Formula & Space group & Case & Method & Result \\
\hline
magnesium orthovanadate & Cmce, #64 & biaxially strained by +1.5% in the (100) plane & r2SCAN+rVV10 & energy relative to the unstrained cell 3.935 meV/atom; mean in-plane stress, positive in tension 3.801 GPa \\
Ag2HgSnS2Se2 & Fmm2, #42 & biaxially strained by +1.2% in the (001) plane & GGA-PBEsol & energy relative to the unstrained cell 0.965 meV/atom; mean in-plane stress, positive in tension 0.501 GPa \\
SrCa3O4 & Pm-3m, #221 & biaxially strained by +2% in the (001) plane & rigid-ion Morse (force field) & energy relative to the unstrained cell 8.492 meV/atom; mean in-plane stress, positive in tension 4.426 GPa \\
Be2Cd2ZnHgS6 & Cm, #8 & sheared by +1.5% between the [100] and [010] axes & r²SCAN & energy relative to the unstrained cell 0.247 meV/atom; shear stress 0.257 GPa \\
In3Al2Sb2As3 & R3m, #160 & uniaxial ε_[1-100] = +2%, ε_⊥ = 0 & r²SCAN & energy relative to the unstrained cell 3.428 meV/atom; uniaxial stress, positive in tension 1.875 GPa \\
Ir3Au & R-3m, #166 & biaxially strained by +2% in the (0001) plane, cell otherwise fixed & SevenNet-0 (machine-learned potential) & energy relative to the unstrained cell 21.82 meV/atom; mean in-plane stress, positive in tension 10.79 GPa \\
Li5HF4 & R-3m, #166 & biaxially strained by +3% in the (0001) plane & r2SCAN+rVV10 & energy relative to the unstrained cell 7.162 meV/atom; mean in-plane stress, positive in tension 4.580 GPa \\
LiCuGa2Se2S2 & C2, #5 & biaxially strained by -2.4% in the (010) plane & GGA-PBEsol & energy relative to the unstrained cell 5.537 meV/atom; mean in-plane stress, positive in tension -1.865 GPa \\